## clean Au(111) single-crystal surface, ordered monolayer of the amine C12H27N (R-NH2 → RNH2*, R = dodecyl)
BEEF-vdW on rev-vdW-DF2 geometries results
remark: not checked against measurements; without the herringbone reconstruction; a small difference, which magnifies errors; at one density or more, not every molecule is bonded to the surface
grafting energy per additional molecule between grafting densities of 4.58 and 5.49 nm⁻² (negative = favourable): -1.4 eV

## bare w-ZnO(10-10), ordered monolayer of the carboxylic acid C13H26O2 (R-COOH → RCOO* + H*, R = dodecyl, H* on a surface anion)
rev-vdW-DF2 results
remark: not checked against measurements; a small difference, which magnifies errors
grafting energy per additional molecule between grafting densities of 2.98 and 3.98 nm⁻² (negative = favourable): -2.3 eV
grafting energy per additional molecule between grafting densities of 3.98 and 4.47 nm⁻² (negative = favourable): -2.2 eV